DFT results

TeS2 [C2, No. 5], 2D slab, 4 layers
functional: rev-vdW-DF2
electron band mass: 0.72 m₀

IrCa4O6 [R-3c, No. 167], Zr on the Ca site (6-fold site), 1 in 16
functional: DFT-HSE06
calculated largest gap near E_F: 2.740 eV
calculated ε(lowest unoccupied) − ε(highest occupied): 1.023 eV
net spin magnetisation per cell: 2 Bohr magnetons
largest atomic spin magnetic moment: 0.682 Bohr magnetons

In4SbTe3 [I4/mmm, No. 139]
functional: PET-OMAD-S (machine-learned potential)
ΔH_f: -0.23 eV/atom

BSF [Amm2, No. 38], neutral Li in an interstitial position, 24-atom cell, from the pure elements
functional: DFT-PBEsol
remark: doubtful: it includes the strain energy of another functional's geometry
formation energy: -0.59 eV

AgMnSc2C [P4/mmm, No. 123], neutral missing Mn atom, 30-atom cell
functional: DFT-PBEsol
remark: not the ground state; doubtful: the cells may be in different spin or electronic states, so their differences needn't come from the stated change
DOS near E_F (about ±0.4 eV): 0.753 states/eV per atom
spin polarization ratio near the Fermi energy: -14.10 %
net spin magnetisation per cell: 2.56 Bohr magnetons
largest atomic spin magnetic moment: 1.729 Bohr magnetons

(10-10)-oriented AgLaCs2I6 surface [P-3m1, No. 164], 21.7 Å film
functional: DFT-HSE06
calculated minimum vertical band gap: 3.528 eV

Sn5S6 [C2/m], (010) surface, 16.9 Å film
functional: DFT-PBEsol
specific surface energy: 0.52 J/m²

galena (PbS)
functional: DFT-r2SCAN
longitudinal sound velocity v_l (polycrystalline): 3.679 km s⁻¹
polycrystalline transverse sound velocity: 2.080 km s⁻¹
Debye temperature from elastic constants: 230.6 K
measured: longitudinal speed of sound 3.77 km/s (galena, mean value for mineral), transverse speed of sound 1900 m/s, or 1.9 km/s (300 K, ultrasonic pulse-echo), Debye temperature 229 K (rock salt, 300 K)

Pt3CaB [P-6m2, No. 187]
functional: DFT-r2SCAN
DOS near E_F (about ±0.4 eV): 0.200 states/eV per atom

Bi2Ag4Sb2TeSe7 [P1, No. 1], close pair
functional: DFT-r2SCAN
remark: doubtful: the reference from which the result counts may be unsound
energy of the pair relative to the two isolated defects: 0.067 eV

RbBS2, film with its surfaces parallel to the (11-20) planes, about 8 Å thick
functional: sX-LDA
electron affinity (EA): 1.28 eV

(110)-oriented Au8V surface [I4/mmm, No. 139], 6.2 Å film
functional: MACE-MPA-0 (machine-learned potential)
remark: not the ground state
specific surface energy: 0.74 J/m²

Cd2Sr [Imma, No. 74]
functional: DFT (LDA)
remark: doubtful: it includes the strain energy of another functional's geometry
ΔH_f: -0.34 eV/atom

ZnCuPt2 [P4/mmm, No. 123], neutral missing Pt atom, 32-atom cell
functional: OFR2
DOS near E_F (about ±0.4 eV): 0.555 states/eV per atom

Nb2CN [P-6m2, No. 187], neutral N antisite on the C site, 32-atom cell, from the pure elements
functional: LAK
remark: doubtful: it includes the strain energy of another functional's geometry
formation energy: -1.48 eV

(110)-oriented Ba2CdAsBi surface [Cmc21, No. 36], 9.1 Å film
functional: DFT-r2SCAN
electron affinity (EA): 1.85 eV

In5Hf4Mg [P4/mmm, No. 123]
functional: OFR2
DOS near E_F (about ±0.4 eV): 0.550 states/eV per atom

ZrHfS3Se [C2/m, No. 12], 2D slab, 5 layers
functional: rVV10
hole conductivity effective mass (directional harmonic mean): 0.235 m₀

Ti3HfC2N2 [P4mm, No. 99]
functional: r2SCAN+rVV10
DOS near E_F (about ±0.4 eV): 0.271 states/eV per atom

(100)-oriented Ti2HfC surface [Cmmm, No. 65], 6.9 Å film
functional: DFT-PBEsol
work function: 4.15 eV

InAlS2 [C2], (100) surface, 5.0 Å film
functional: HSEsol
ionization potential: 6.11 eV

Nb2TaGe6 [C222, No. 21]
functional: PBEsol+DMFT
calculated band gap E_g: 0.00 eV

Ag6CaSr2, film with its surfaces parallel to the (10-10) planes, about 7 Å thick ({11-20} on the underlying hexagonal axes), with Au for the outermost Ag
functional: HSEsol
DOS near E_F (about ±0.2 eV): 0.239 states/eV per atom

Y5P4S, film with its surfaces parallel to the (100) planes, about 9 Å thick ({310} on the underlying cubic axes), with In for the outermost Y
functional: HSE03
calculated band gap E_g: 0.00 eV